Computed values

Pd5Au7, (100) film, about 13 Å thick ({10-12} on the underlying hexagonal axes)
functional: HISS
computed band gap: 0.00 eV

HgCdGeSe4 (space group I-4)
functional: DFT (LDA)
computed band gap: 0.61 eV

TiIn2 (space group Cmmm), (100) surface, 6.3 Å film
functional: hybrid DFT (HSE06)
computed band gap: 0.00 eV

Hf2CSi (space group P63/mmc), (11-20) surface, 6.5 Å film
functional: DFT-PBEsol
computed band gap: 0.00 eV

LaC8 (space group P6/mmm), (10-11)-oriented surface, 9.5 Å film
functional: HSEsol
computed band gap: 0.00 eV

RbCsSe6 (space group P1)
functional: hybrid DFT (HSE06)
computed band gap: 1.98 eV

Ir3Rh5 (space group P4/mmm), (110) surface, 7.6 Å film
functional: HISS
computed band gap: 0.00 eV

Pd2LaBaP2 (space group P-3m1), (11-20)-oriented surface, 6.3 Å film
functional: hybrid DFT (HSE06)
computed band gap: 0.00 eV